Calculated properties

Compound	Space group	Case	Functional	Result	expt.
trigonal strontium yttrium tin antimonide SrYSnSb3	P-3m1, No. 164	-	PET-MAD, harmonic, on a structure that the potential relaxed and DFT didn't	lowest Γ-point optical phonon frequency from a machine-learned potential (negative if imaginary) 16 cm⁻¹; maximum phonon frequency at Γ from a machine-learned interatomic potential (no NAC) 175 cm⁻¹; lowest vibrational wavenumber among modes that double the unit cell (machine-learned force field, negative when imaginary) 8 cm⁻¹; largest imaginary phonon frequency from a machine-learning potential (given as negative, 0 if none) 0 cm⁻¹; MLIP maximum phonon frequency 175 cm⁻¹; mean phonon frequency ⟨ω⟩ (MLIP) 106 cm⁻¹	-
cubic Hf4Ni5Sn4 intermetallic	P-43m, No. 215	-	r²SCAN	shear modulus 75 GPa; elastic modulus 193 GPa	-
SrGePN3	P21	-	r2SCAN+rVV10	theoretical density 4.54 g/cc; signed distance to the hull of all other phases (positive above) 70 meV atom⁻¹; cohesive energy of the solid 4.86 eV per atom	-
hexagonal ThSe2 (thorium diselenide)	P-62m, No. 189	(10-10) facet	r²SCAN	surface energy σ 0.36 J m-2	-
rhombohedral nickel tin telluride Ni3SnTe4	R3m, No. 160	-	r2SCAN+rVV10	signed distance to the hull of all other phases (positive above) -3 meV atom⁻¹; density of states at the Fermi energy 0.43 per eV per atom	-
triclinic bismuth tin oxide Bi2SnO4	P1, No. 1	-	r2SCAN+rVV10	theoretical bandgap 0.91 eV	-
Fe6Ir2GaGe3	I-4m2	-	r²SCAN	formation energy from the elements -0.07 eV per atom	-
hexagonal titanium manganese carbide Ti4MnC3	P63/mmc, No. 194	double counting: fixed, bands: r2scan, kelvin: 600	r2SCAN+DMFT at 600 K with a fixed double counting	magnetic-ion contribution to the states at the poorer edge of the DMFT gap (0 if there is no gap or a wide band sets it) 0.00 %	-
rhombohedral magnesium nickel manganese oxide Mg4NiMn3O8	R-3m, No. 166	-	r2SCAN+U	volume per atom 9.9 A^3/atom	-
Ni2P2O7	C2/m	-	r2SCAN+U	bulk modulus B_0 150 GPa	-
rhombohedral PtSe2 (platinum diselenide)	R-3m, No. 166	-	r2SCAN+rVV10	theoretical density 8.63 g/cc; cohesive energy of the solid 4.27 eV per atom	PtSe2 (P-3m1): density = 9.53 g/cm³
tetragonal GeVO4	P-421m, No. 113	-	r2SCAN+U	magnetization M 0.00 μB/atom	-
cubic NaBaTaReO6	F-43m, No. 216	-	HSE06	magnetization M 0.00 μB/atom	-
hexagonal TaAs (tantalum arsenide)	P63/mmc, No. 194	-	r²SCAN	volume per atom 17.3 A^3/atom	-
tetragonal manganese nickel germanide Mn2Ni3Ge2	P-4m2, No. 115	-	r²SCAN	theoretical density 7.82 g/cc; cohesive energy of the solid 4.31 eV per atom; density of states at the Fermi energy 0.469 per eV per atom	-
hexagonal Mg19C3N7S2I	P63/mmc, No. 194	-	r²SCAN	volume per atom 14.7 A^3/atom	-